First-principles data

Q: What does a model fitted to full electron-phonon transport (PBEsol, on bands fitted to HSE06's) give for NiAs-type baria (P63/mmc) (carriers: electrons)?
A: The n-type PF_max (averaged over directions, model fitted to full electron-phonon matrix elements) is 5.2 μW/(cm K²).

Task: estimate the a model fitted to full electron-phonon transport (PBEsol, on bands fitted to HSE06's, with spin-orbit coupling) result for TlAgI2 (I4/mcm) (carriers: electrons).
Answer: n-type PF_max (averaged over directions, model fitted to full electron-phonon matrix elements) 3.5 μW/(cm K²)

Q: What does a model fitted to full electron-phonon transport (PBEsol, on bands fitted to HSE06's) give for orthorhombic magnesium tin nitride?
A: The n-type PF_max (averaged over directions, model fitted to full electron-phonon matrix elements) is 11 μW/(cm K²).

Q: What does a model fitted to full electron-phonon transport (PBEsol, on bands fitted to HSE06's) give for PbSb2O6-type CaSb2O6 (P-31m) (carriers: electrons)?
A: The n-type PF_max (averaged over directions, model fitted to full electron-phonon matrix elements) is 2.6 μW/(cm K²).

Q: What does a model fitted to full electron-phonon transport (PBEsol, on bands fitted to HSE06's, with spin-orbit coupling) give for TlYS2 (R-3m) (carriers: both)?
A: The n-type PF_max (averaged over directions, model fitted to full electron-phonon matrix elements) is 5.7 μW/(cm K²).

Task: estimate the a model fitted to full electron-phonon transport (PBEsol, on bands fitted to HSE06's) result for delafossite silver indium oxide.
Answer: n-type PF_max (averaged over directions, model fitted to full electron-phonon matrix elements) 7.4 μW/(cm K²)

Task: estimate the a model fitted to full electron-phonon transport (PBEsol, on bands fitted to HSE06's) result for Zn2AuAlSe4 (I-42m) (carriers: electrons).
Answer: n-type PF_max (averaged over directions, model fitted to full electron-phonon matrix elements) 6.0 μW/(cm K²)

Task: estimate the a model fitted to full electron-phonon transport (PBEsol, on bands fitted to HSE06's) result for ZnIn2SnP4 (I-42m).
Answer: n-type PF_max (averaged over directions, model fitted to full electron-phonon matrix elements) 17 μW/(cm K²)